When the transition state of the gas-phase silylation ScCp2Cl + SiH4 → Sc(SiH3)CpCl + CpH (singlet path) is calculated with ωB97X-D3(BJ), the r_Sc–C (breaking bond) is 2.53 Å, the Sc-C Mayer bond order (breaking bond) is 1.15, the r_H–Si (breaking bond) is 2.15 Å, the H-Si Mayer bond order (breaking bond) is 0.19, the forming Sc–Si bond length is 2.72 Å and the MBO of the forming Sc–Si bond is 0.73.

When C bound to the B vacancy in TaB2 (P6/mmm) (C next to 3 B) is calculated with r2SCAN meta-GGA (remark: the real crystal is probably full of vacancies, unlike this ideal one), the QTAIM atomic charge q(C) is -2.19 e and the QTAIM atomic basin volume of C is 11.0 Å3.

When a substitutional Ni impurity at the Al site (Ni_Al) in wurtzite AlN (charge 0, spin 3/2, about C3v symmetry, nucleus: Ni with 4 N at 1.93 to 1.95 Å, part of the defect and with the most spin) is calculated with PBEsol on HSE06 geometries (remark: transition-metal guests' couplings missed their lab check; much of the isotropic part may be the PAW potential's error; the orbital term is left out, and may be large), the isotropic component of the nickel-61 hyperfine tensor is 37.0 MHz.

When an O atom (bonded to 1 In and 2 Ga; 2.82 Å from the defect) at interstitial H (charge +1; as a hydroxyl; nearest metals Ga at 2.3 Å, Ga at 2.4 Å, Ga at 2.7 Å, Ga at 2.8 Å and In at 2.9 Å) in amorphous oxide of In and Ga in the atomic ratio 1:1 is calculated with r2SCAN meta-GGA (remark: such values missed their lab check; a learned potential made the glass), the NQCC C_Q for ¹⁷O is 3.98 MHz and the quadrupolar asymmetry parameter η_Q is 0.43.

We ran HSE06 hybrid DFT on F on O's site next to Zr on Y's site in cubic Y2O3 (Ia-3) (charge +1, spin 1/2, on the Y site with 6 O at a mean 2.28 Å, about C1 symmetry, nucleus: O with 4 Y at 2.24 to 2.31 Å, 4.19 Å from the atom with the most spin) and found that its ¹⁷O A_iso is -8.83 MHz, its axial component of the ¹⁷O hyperfine tensor, (A∥ − A_iso)/2 is -2.81 MHz, its electric quadrupole interaction constant eQV_zz/h of O-17 is -0.79 MHz, its electric field gradient asymmetry parameter is 0.70, its local spin population from Voronoi analysis is 0.045 electrons and its l = 0 projected spin population in the atom's PAW sphere is 0.001 electrons.

When a gain peak (mostly the antisymmetric C-H stretch of CH3 bonded to N) in the infrared difference spectrum (after less before, reacting groups only, field normal to the surface, 20 cm-1 line width) of the step SiMe3(NMe2) → SiMe3* + NMe2* on bare Al(111) (1.1 nm² cell) is calculated with r2SCAN+rVV10 (remark: not checked against measurements; the product may have lower forms), the IR intensity gain per cell, expressed as a single line of equal peak height is 13 km/mol.

When a substitutional Cr impurity at the In site (Cr_In) in zinc-blende InAs (F-43m) (charge +1, 2 unpaired electrons, no free-carrier scattering, 1e20 defects/cm³) is calculated with r2SCAN + T-matrix and Boltzmann transport (remark: this method missed its lab check on dopants that give free carriers; leaves out scattering by the defect's spin or reorientation; the host's gap nearly or wholly closes in this functional), the lattice thermal conductivity at 300 K with defect scattering from the mass difference only is 20.8 W/(m K).

We ran HSE06 ΔSCF on r2SCAN+rVV10 geometries on an N atom (bonded to 2 C and Hf) of intact adsorbed HfCp(NMe2)3 on HfO2 (amorphous, 6.7 surface F per nm²) (coverage 0.84 per nm²) (remark: its lab check passed, but had no case like this; one small patch, and a learned potential made the glass; the surface is metastable, as it has a lower form) and found that its binding energy E_b of the nitrogen 1s level with respect to the vacuum level of the surface without adsorbates (calibrated to one measured line) is 403.73 eV.